{"formula": "ZrTaW2C4", "sg": "C2/m", "xc": "DFT-PBEsol", "theoretical band gap [eV]": 0.00}
{"formula": "americium oxychloride", "sg": "No. 129", "xc": "DFT-r2SCAN", "magnetic moment [μB/atom]": 2.00}